Simulation summary

r²SCAN+rVV10 gives a loss peak (mostly the Si-H stretch of SiH bonded to four Si) in the infrared difference spectrum (after less before, reacting groups only, field normal to the surface, 20 cm-1 line width) of the step H* + H* → H2(g) (at an adatom and the nearest rest atom (Si-H and Ge-H)) on otherwise clean Si(111)-2×2 with adatoms (1.5 nm² cell) (remark: not checked against measurements; the product may have lower forms) a decrease in IR intensity per cell (single-line equivalent, matched by peak height) of 63 km/mol.
LAK on r²SCAN geometries gives an O atom (bonded to 1 Ga and 3 Zn; 3.48 Å from the defect) at an O vacancy (charge +2; the missing O was bonded to 2 Ga and 1 Zn; nearest metals Zn at 2.1 Å, Ga at 2.1 Å, Ga at 2.5 Å, Ga at 3.1 Å and Ga at 3.7 Å) in amorphous gallium zinc oxide with an atomic Ga:Zn ratio of 1:1 (remark: such values missed their lab check; a learned potential made the glass; includes a lasting rearrangement of the glass) an oxygen-17 quadrupolar coupling C_Q of -2.96 MHz.
binary-encounter-Bethe (BEB) theory on G0W0 levels//ωB97X-D3(BJ) predicts that gaseous TaCl2Br3 (name: tribromodichlorotantalum) (remark: not checked against measurements) has a maximum total electron-impact ionization cross section of 23.9 Å² and an electron energy at the peak of the ionisation cross section of 64 eV.
r²SCAN + T-matrix gives interstitial Cu in cubic BAs (F4̄3m) (charge +1) (remark: not checked against measurements) a f_res,min from the phonon scattering phase shifts, sharp or broad resonance of 3.2 THz.
HSE06 predicts that a defect pair of substitutional F on the O site and substitutional Mg on the Ti site in rutile (TiO₂) (charge 0, spin 1/2, about C1 symmetry, nucleus: O with 1 Mg at 2.06 Å and 2 Ti at 2.06 to 2.11 Å, with the most spin) (remark: this charge is never the stable one) has a ¹⁷O A-tensor eigenvalue of smallest magnitude of 80.3 MHz, a principal component of A(¹⁷O) with the second-largest magnitude of 81.7 MHz, a largest-magnitude principal value of the ¹⁷O hyperfine tensor of -309 MHz and a core-polarisation term of the isotropic ¹⁷O HFCC of 111 MHz.
PBE0-D3(BJ)//ωB97X-D3(BJ) gives the gas-phase ligand exchange Cu(iPr-amd) + SiH(CH3)3 → CuH + Si(CH3)3(N(C(CH3)(NCH(CH3)2))(CH(CH3)2)) (iPr-amd: N,N'-diisopropylacetamidinate) (remark: not checked against measurements; the saddle lies below the separated products) an enthalpy of activation at 298 K (singlet pathway, from separated reactants) of -0.3 kJ mol⁻¹.
r2SCAN gives an additional barium atom in the amorphous La₂O₃ matrix (charge +2, mean over cells) (remark: not checked against measurements; a learned potential made the glass; the glass settles at the lowest site, which raises the barrier; a lower path may be missing) an activation barrier for moving 10 Å from the ground-state site of 4.13 eV.
HSE06 on r²SCAN+rVV10 geometries predicts that wurtzite ZnS alloyed with Cd at 25% of the cation sites (stress-free, one quasi-random Zn36Cd12S48 cell, uniform polarization reversal through the layered hexagonal structure) (remark: not checked against measurements) has an energy barrier for polarization reversal of 301.2 meV per formula unit.
r²SCAN+rVV10 gives PH3 adsorbed on bare Cu(110) (coverage 0.93 per nm², intact) (remark: this method missed its lab check) a ΔE_ads (negative means binding) of -1.12 eV.
r²SCAN+rVV10//rev-vdW-DF2 predicts that TaI₅ adsorbed on the CH₃CH(CH₂)CH₃-precovered Al-terminated Al₃Ta(110) surface (3.6 CH₃CH(CH₂)CH₃/nm²) (1.4 nm² cell) (remark: the same calculation in rev-vdW-DF2 missed its lab check on clean surfaces; the layer rearranges into a higher form than its reference, and a lower one may exist; an adsorbed state may be short-lived; it binds differently on the clean surface) has a change in adsorbate binding energy from the clean surface (positive = weakened, negative = strengthened) of 2.22 eV.
RPBE on rescaled r²SCAN geometries gives the Mo_Ru + C_i defect complex in Ru (P6₃/mmc) (96-site supercell) (remark: not checked against measurements) a binding energy of the lowest-energy configuration found (positive = attractive) of 0.191 eV.
rev-vdW-DF2 with spin-orbit coupling gives a bilayer of α-In2Se3-type Ga2Te3 (fourfold side down) in AbBcA BaAcB stacking (sites lettered from the bottom, anions in capitals) (remark: not checked against measurements; rough, as the gap is nearly or fully closed; a layer's own planes slip at some shifts, so it may keep its form only by symmetry) a VBM at Γ relative to the vacuum level above of -5.158 eV, a fraction of the VBM state localized on layer 1 from the bottom of 1 %, a fraction of the VBM state localized on layer 2 from the bottom of 99 %, a conduction band edge at M with respect to the vacuum level above the slab of -5.271 eV, a proportion of the conduction-band-edge state localised in layer 1 from the bottom of 61 % and a proportion of the conduction-band-edge state localised in layer 2 from the bottom of 39 %.